We ran DFT (r2SCAN) on trigonal MoAlGe (No. 153) and found that its elastic shear modulus is 121 GPa, its modulus of elasticity is 296 GPa, its Poisson ratio is 0.22, its volumetric mass density is 7.26 g/cm^3, its bulk modulus −V(∂P/∂V) is 175 GPa and its A_U is 0.13.
When trigonal NbCrGaC (No. 164) is calculated with DFT (r2SCAN), the elastic shear modulus is 100 GPa, the modulus of elasticity is 248 GPa, the Poisson ratio is 0.24, the volumetric mass density is 7.02 g/cm^3, the bulk modulus −V(∂P/∂V) is 156 GPa and the A_U is 0.13.
We ran DFT (r2SCAN) on orthorhombic TaMoB4 (No. 71) and found that its elastic shear modulus is 184 GPa, its modulus of elasticity is 463 GPa, its Poisson ratio is 0.26, its volumetric mass density is 9.93 g/cm^3, its bulk modulus −V(∂P/∂V) is 314 GPa and its A_U is 0.57.
When cubic Y2CuZn (No. 225) is calculated with DFT (r2SCAN), the elastic shear modulus is 34.0 GPa, the modulus of elasticity is 87.7 GPa, the Poisson ratio is 0.29, the volumetric mass density is 5.86 g/cm^3, the bulk modulus −V(∂P/∂V) is 69.1 GPa and the A_U is 0.14.
When orthorhombic MgVO3 (No. 63) is calculated with r2SCAN+U, the elastic shear modulus is 36.7 GPa, the modulus of elasticity is 99.9 GPa, the Poisson ratio is 0.36, the volumetric mass density is 2.95 g/cm^3, the bulk modulus −V(∂P/∂V) is 120 GPa and the A_U is 2.6.
We ran DFT (r2SCAN) on cubic HoNi4Cd (No. 216) and found that its elastic shear modulus is 70.0 GPa, its modulus of elasticity is 182 GPa, its Poisson ratio is 0.30, its volumetric mass density is 10.2 g/cm^3, its bulk modulus −V(∂P/∂V) is 149 GPa and its A_U is 0.11.
We ran r2SCAN+rVV10 on In2Sn2Se5 (C2/m) and found that its elastic shear modulus is 14.7 GPa, its modulus of elasticity is 37.6 GPa, its Poisson ratio is 0.28, its volumetric mass density is 5.52 g/cm^3, its bulk modulus −V(∂P/∂V) is 23.5 GPa and its A_U is 1.2.
When anti-Th3P4-type La4Bi3 is calculated with r2SCAN+rVV10, the elastic shear modulus is 29.1 GPa, the modulus of elasticity is 73.8 GPa, the Poisson ratio is 0.27, the volumetric mass density is 8.19 g/cm^3, the bulk modulus −V(∂P/∂V) is 53.6 GPa and the A_U is 0.46.
We ran DFT (r2SCAN) on tetragonal LaRhPdGe2 (No. 129) and found that its elastic shear modulus is 32.1 GPa, its modulus of elasticity is 88.9 GPa, its Poisson ratio is 0.38, its volumetric mass density is 8.58 g/cm^3, its bulk modulus −V(∂P/∂V) is 128 GPa and its A_U is 2.4.
We ran DFT (r2SCAN) on tetragonal Sc4CoAu3 (No. 123) and found that its elastic shear modulus is 46.7 GPa, its modulus of elasticity is 123 GPa, its Poisson ratio is 0.32, its volumetric mass density is 9.31 g/cm^3, its bulk modulus −V(∂P/∂V) is 113 GPa and its A_U is 0.16.
We ran r2SCAN+U on NiP2O7 (P-1) and found that its elastic shear modulus is 25.0 GPa, its modulus of elasticity is 63.8 GPa, its Poisson ratio is 0.27, its volumetric mass density is 3.00 g/cm^3, its bulk modulus −V(∂P/∂V) is 43.1 GPa and its A_U is 2.8.
We ran r2SCAN+rVV10 on C4H10BClN2O (P-1) and found that its elastic shear modulus is 6.9 GPa, its modulus of elasticity is 17.4 GPa, its Poisson ratio is 0.26, its volumetric mass density is 1.37 g/cm^3, its bulk modulus −V(∂P/∂V) is 10.5 GPa and its A_U is 3.3.
We ran DFT (r2SCAN) on orthorhombic Zr2NiPd (No. 38) and found that its elastic shear modulus is 38.6 GPa, its modulus of elasticity is 107 GPa, its Poisson ratio is 0.38, its volumetric mass density is 8.08 g/cm^3, its bulk modulus −V(∂P/∂V) is 147 GPa and its A_U is 3.2.
When cubic TiRuZn4 (No. 216) is calculated with DFT (r2SCAN), the elastic shear modulus is 92.8 GPa, the modulus of elasticity is 233 GPa, the Poisson ratio is 0.26, the volumetric mass density is 8.38 g/cm^3, the bulk modulus −V(∂P/∂V) is 159 GPa and the A_U is 0.11.
When TiSnS4 (P2/m) is calculated with r2SCAN+rVV10, the elastic shear modulus is 22.5 GPa, the modulus of elasticity is 56.0 GPa, the Poisson ratio is 0.25, the volumetric mass density is 3.81 g/cm^3, the bulk modulus −V(∂P/∂V) is 26.6 GPa and the A_U is 4.7.
We ran DFT (r2SCAN) on orthorhombic CsTl2F7 (No. 65) and found that its elastic shear modulus is 25.1 GPa, its modulus of elasticity is 66.6 GPa, its Poisson ratio is 0.33, its volumetric mass density is 6.44 g/cm^3, its bulk modulus −V(∂P/∂V) is 62.4 GPa and its A_U is 1.8.